freestanding ZnO thin film with (0001) orientation and 7 cation layers derived from the wurtzite structure (P63mc), 2×2 cell (36 Å²), OH⁻ on the +P face and H⁺ on the −P face, 2 each, 1 Ca-for-Zn substitution(s) in the outermost cation layer at the −P surface by r2SCAN on r2SCAN+rVV10 geometries (remark: not checked against measurements) → solution energy (taking up rock-salt CaO and giving off wurtzite ZnO) 0.592 eV per Ca
freestanding (001)-oriented monoclinic Hf0.5Zr0.5O2 (P21/c) thin film with a thickness of 6 cation layers, planes alternating Hf and Zr, 2×1 in-plane supercell, unpassivated, 1 Ca substituting Hf plus 1 O vacancy per 53 Å² surface cell, dopants in the second cation layer from the lower-vacuum-level face of the undoped film by r2SCAN on r2SCAN+rVV10 geometries (remark: not checked against measurements) → incorporation energy per Ca dopant from rocksalt CaO, with monoclinic HfO2 as by-product 0.635 eV per Ca, doping-induced change in the work function difference between faces (initially higher vacuum-level face minus initially lower) -0.54 eV